First-principles data

a-Al₂O₃ with a surface OH coverage of 7.2 per nm², reaction O-H* + MoCl5 → O-MoCl4* + HCl at a full inhibitor layer of HCOOH (bound by HCOOH + OH* → CHO2* + H2O; 4.5 per nm²), surface cell area 1.11 nm² by r2SCAN+rVV10 (remark: not checked against measurements; an unconfirmed saddle; one patch of a glass that a learned potential made; other bonds change too; the slab has a lower form) -> TS energy relative to separated reactants 0.79 eV, transition-state energy relative to the adsorbed state 2.15 eV, change in transition-state energy on inhibition, inhibited minus uninhibited, most favourable site on each surface 2.10 eV
amorphous SiO2 with 4.1 OH per nm², reaction [C4H12NSi]* + Mo(CO)6 → [C4H12NSi]Mo(CO)5* + CO at a full inhibitor layer of bis(dimethylamino)dimethylsilane (bound by SiMe2(NMe2)2 + H* → SiC4H12N* + C2H7N; 2.1 per nm²), 1.45 nm² cell by rev-vdW-DF2//r2SCAN+rVV10 (remark: not checked against measurements; one patch of a glass that a learned potential made; the slab has a lower form) -> TS energy relative to separated reactants 1.10 eV, transition-state energy relative to the adsorbed state 1.55 eV, energy of the adsorbed products relative to the separated reactants 0.40 eV, overall energy change of reaction from isolated reactants to isolated products 0.41 eV
amorphous Si₃N₄ film surface with NH₂ and NH site densities of 4.3 and 4.3 nm⁻², respectively, reaction Ru(chd)(CO)3 → RuC9H8O3(NH2)* (in which the surface's Si-N bond parts, with what it took from the surface in brackets; Ru(chd)(CO)3 = tricarbonyl(1,3-cyclohexadiene)ruthenium) at a full inhibitor layer of acetylacetone (enol) (bound by Hacac + NH2* → C5H7O2* + NH3; 3.4 per nm²), less one molecule per cell,, surface cell area 1.16 nm² by HSE06-D3(BJ)//r2SCAN+rVV10 (remark: not checked against measurements; a lower path may exist; its edge-sharing tetrahedra may be unusually reactive; one patch of a glass that a learned potential made; the slab has a lower form) -> TS energy relative to separated reactants 1.13 eV, transition-state energy relative to the adsorbed state 1.90 eV, change in transition-state energy on inhibition, inhibited minus uninhibited, most favourable site on each surface 0.33 eV
a-HfO₂ with a surface OH coverage of 6.7 per nm², reaction O-H* + HfCp(NMe2)3 → O-Hf(C5H5)(NMe2)2* + HNMe2 (HfCp(NMe2)3 = (cyclopentadienyl)tris(dimethylamido)hafnium) at a full inhibitor layer of trichloro(propyl)silane (bound by Si(nPr)Cl3 + H* → SiC3H7Cl2* + HCl; 2.5 per nm²), surface cell area 1.19 nm² by rev-vdW-DF2//r2SCAN+rVV10 (remark: not checked against measurements; a higher saddle may lie on the way; a spectator ligand has slipped on or left its metal; an unconfirmed saddle; one patch of a glass that a learned potential made) -> TS energy relative to separated reactants 2.11 eV, transition-state energy relative to the adsorbed state 2.84 eV, change in transition-state energy on inhibition, inhibited minus uninhibited, most favourable site on each surface 3.51 eV